First-principles data

formula  case  method  remark  result
methylated amorphous SiO$_2$ with 2.8 × 10¹⁴ Si-CH$_3$/cm² and 1.4 × 10¹⁴ OH/cm² (SiOCH model)  reaction O-[C4H12NSi]* + Ta(NMe2)5 → O-Ta(NMe2)4* + [C4H12NSi]NMe2 (Ta(NMe2)5 = pentakis(dimethylamido)tantalum) at a full inhibitor layer of bis(dimethylamino)dimethylsilane (bound by SiMe2(NMe2)2 + H* → SiC4H12N* + C2H7N; 0.7 per nm²), A = 1.45 nm² per cell  ωB97M-V//r2SCAN+rVV10  not checked against measurements; a higher saddle may lie on the way; from a constrained structure, not a true saddle; one patch of a glass that a learned potential made; the slab may have a lower form  transition-state level, with the zero of energy at the separated reactants 2.16 eV; activation energy from the adsorbed state 3.01 eV
clean W(110) surface  reaction HfCp(NMe2)3 → Hf(C5H5)(NMe2)2* + NMe2* (HfCp(NMe2)3 = (cyclopentadienyl)tris(dimethylamido)hafnium) at a full inhibitor layer of butyl(dimethylamino)dimethylsilane (bound by SiMe2(nBu)(NMe2) → SiC8H20N* + ½ H2; 2.0 per nm²), A = 1.48 nm² per cell  r2SCAN+rVV10  not checked against measurements; from a constrained structure, not a true saddle  transition-state level, with the zero of energy at the separated reactants 3.33 eV; activation energy from the adsorbed state 4.33 eV; E$_{TS}$(inhibited) − E$_{TS}$(uninhibited), each at its best site 6.30 eV
clean Ru(0001) surface  reaction CoCp(CO)2 → Co(C5H5)(CO)* + CO* (CoCp(CO)2 = dicarbonyl(cyclopentadienyl)cobalt) at a full inhibitor layer of aniline (bound by aniline → C6H6N* + ½ H2; 1.9 per nm²), less one molecule per cell,, A = 1.57 nm² per cell  rev-vdW-DF2//r2SCAN+rVV10  not checked against measurements  transition-state level, with the zero of energy at the separated reactants -3.01 eV; activation energy from the adsorbed state 0.47 eV; reaction energy before product desorption, relative to the separated reactants -3.82 eV
OH-terminated amorphous Al$_2$O$_3$ (7.2 OH nm⁻²)  reaction acetone → C3H5O* + H* (as an enolate), A = 1.11 nm² per cell  ωB97M-V//r2SCAN+rVV10  r2SCAN+rVV10 missed its lab check on barriers; a lower path may exist; one patch of a glass that a learned potential made; other bonds change too; the slab has a lower form  transition-state level, with the zero of energy at the separated reactants 0.13 eV
amorphous HfO2 with 6.7 OH per nm²  reaction SiPh(OMe)3 → SiPh(OMe)2* + OMe* (SiPh(OMe)3 = trimethoxy(phenyl)silane), 1.19 nm² cell  optB88-vdW//r2SCAN+rVV10  r2SCAN+rVV10 missed its lab check on barriers; a lower path may exist; a proton moves first, over the path's highest saddle; one patch of a glass that a learned potential made; other bonds change too  transition-state energy (relative to the separated reactants, after a proton's move) -1.61 eV
amorphous Si$_3$N$_4$ with surface densities of 4.3 NH$_2$ and 4.3 NH per nm²  reaction N-H* + HfCp2Me2 → N-Hf(C5H5)2Me* + CH4 (HfCp2Me2 = bis(cyclopentadienyl)dimethylhafnium) at a full inhibitor layer of acetic acid (bound by AcOH + NH2* → C2H3O2* + NH3; 4.3 per nm²), less one molecule per cell,, A = 1.16 nm² per cell  HSE06-D3(BJ)//r2SCAN+rVV10  not checked against measurements; its edge-sharing tetrahedra may be unusually reactive; one patch of a glass that a learned potential made; the slab has a lower form  transition-state level, with the zero of energy at the separated reactants 0.71 eV; activation energy from the adsorbed state 1.65 eV; E$_{TS}$(inhibited) − E$_{TS}$(uninhibited), each at its best site 0.78 eV; reaction energy before product desorption, relative to the separated reactants -1.50 eV; ΔE$_r$ for non-interacting reactants going to non-interacting products -1.33 eV
clean (100) surface of TiN  reaction Ru(PhEt)(Et-chd) → Ru(PhEt)* + Et-chd* (Ru(PhEt)(Et-chd) = (1-ethyl-1,4-cyclohexadiene)(ethylbenzene)ruthenium) at a full inhibitor layer of ethanol (bound by EtOH → C2H5O* + ½ H2; 6.7 per nm²), less one molecule per cell,, A = 1.78 nm² per cell  r2SCAN+rVV10  not checked against measurements; from a constrained structure, not a true saddle; its electronic state is in doubt  transition-state level, with the zero of energy at the separated reactants 4.40 eV; activation energy from the adsorbed state 5.17 eV; E$_{TS}$(inhibited) − E$_{TS}$(uninhibited), each at its best site 4.29 eV
bare Cu(111)  reaction Ru(tmm)(CO)3 → Ru(CO)3* + tmm* (Ru(tmm)(CO)3 = tricarbonyl(trimethylenemethane)ruthenium) at a full inhibitor layer of 2,2,6,6-tetramethyl-3,5-heptanedione (enol) (bound by Hthd → C11H19O2* + ½ H2; 1.3 per nm²), 1.48 nm² cell  r2SCAN+rVV10  not checked against measurements; from a constrained structure, not a true saddle; the inhibitors move aside, over an unknown barrier; the top may be a constrained point on the way into the layer  transition-state level, with the zero of energy at the separated reactants 0.21 eV; E$_{TS}$(inhibited) − E$_{TS}$(uninhibited), each at its best site 0.74 eV